CoCuAl2 (space group Cmme) by PET-OMat-S (machine-learned potential) → energy of formation -0.38 eV per atom
Pd5AuCu2 (space group I4/mmm) by rMS-RPBEl → density of states within about 0.2 eV of the Fermi level 0.897 states/eV per atom